Computed values

We ran the study of a defect (r²SCAN, against HSE06's band edges) on a substitutional Au impurity at the Ti site in TiGeO4 [Cmmm, no. 65] and found that its defect's formation energy in mid-gap, under the growth that favours it is 3.31 eV.